Calculated properties

According to DFT-PBE, the trigonal ordered Cd0.5Hg0.5Se (11-20) surface [P3m1, #156] (thickness t = 6.6 Å) has an E_surf of 0.18 J/m2.

At the WC level, the 2H-AlP (11-20) surface (thickness t = 7.7 Å) (remark: doubtful: it includes the strain energy of another functional's geometry) shows an E_surf of 0.90 J/m2.

At the DFT-PBE level, the bcc Ta (110) surface (thickness t = 20.9 Å) shows an E_surf of 2.37 J/m2. Experimentally, Ta (Im-3m) has a mean surface energy of 2.5 J/m² (solid at melting point).

According to DFT (LDA), the trigonal Hg3SeTe2 (11-20) surface [P3m1, #156] (thickness t = 9.1 Å) (remark: doubtful: it includes the strain energy of another functional's geometry) has an E_surf of 0.25 J/m2.